Calculated properties

[PET-OMat-S (machine-learned potential)] cadmium zinc selenide (Cd2ZnSe3) (I-4m2, #119), (001) in-plane biaxial strain of +3%: energy relative to the unstrained cell = 7.292 meV/atom, mean in-plane stress, positive in tension = 1.393 GPa
[DFT-LDA] Mo2Te3S, sheet, isotropic in-plane strain of +2.4%: energy relative to the unstrained cell = 14.38 meV/atom, mean in-plane stress, positive in tension = 2.789 N/m
[PET-MAD-S 1.6+D3(BJ) (machine-learned potential)] InGaAlSb3 (P3m1), +1% uniaxial strain along [1-100]: energy relative to the unstrained cell = 0.537 meV/atom, uniaxial stress, positive in tension = 0.612 GPa
[SevenNet-0 (machine-learned potential)] titanium niobium nitride (Ti5NbN6) (P-3m1, #164), under uniaxial strain of +1.5% in the [1-100] direction: energy relative to the unstrained cell = 1.689 meV/atom, uniaxial stress, positive in tension = 3.676 GPa
[SevenNet-l3i5 (machine-learned potential)] scandium indium gallium oxide (Sc2InGaO6) (P-3m1, #164), under uniaxial strain of -1.5% in the [0001] direction: energy relative to the unstrained cell = 1.903 meV/atom, uniaxial stress, positive in tension = -3.207 GPa
[PET-OMat-S (machine-learned potential)] fluorite-type CoSi2 (Fm-3m), +2% biaxial strain in the (001) plane: energy relative to the unstrained cell = 7.110 meV/atom, mean in-plane stress, positive in tension = 4.057 GPa
[PET-MAD-S 1.6 (machine-learned potential)] PdNi3Ge2Si2 (Pm, #6), (001) in-plane biaxial strain of +1%: energy relative to the unstrained cell = -6.643 meV/atom, mean in-plane stress, positive in tension = 2.029 GPa
[PET-OMat-S (machine-learned potential)] tantalum vanadium molybdenum silicide (TaVMoSi6) (P2, #3), +2.4% (001) biaxial strain, out-of-plane dimension fixed: energy relative to the unstrained cell = 22.73 meV/atom, mean in-plane stress, positive in tension = 10.46 GPa